GGA-PBE predicts that the (10-10) face of 1T-LiTiS2 (14.7 Å thick film) has a vacuum work function of 4.60 eV.
GGA-PBE predicts that the (010) face of Pt5NiGe3Si in Amm2, #38 (6.9 Å thick film) has a vacuum work function of 4.87 eV.
GGA-PBE gives the (11-20) face of tungsten chromium phosphide (WCr2P3) in P-6m2, #187 (4.7 Å thick film) (remark: doubtful) a vacuum work function of 4.80 eV.
DFT-LDA gives a (001)-oriented slab of indium arsenide (InAs) (~14 Å thick, outermost As replaced by P) a vacuum work function of 4.76 eV.
revPBE gives the (010) face of ordered PtGe0.5Si0.5 in P21/m, #11 (7.3 Å thick film) a vacuum work function of 4.62 eV.
r2SCAN+rVV10 predicts that the (001) face of Ta3Ge2Si4 in C2, #5 (20.0 Å thick film) has a vacuum work function of 4.42 eV.
GGA-PBE predicts that the (110) face of MnNiAl2 intermetallic in P4/mmm, #123 (7.9 Å thick film) has a vacuum work function of 4.64 eV.
revPBE gives the (001) face of fcc Co (15.6 Å thick film) a vacuum work function of 4.22 eV. In experiments on Co (fcc, Fm-3m), the work function is 5 eV.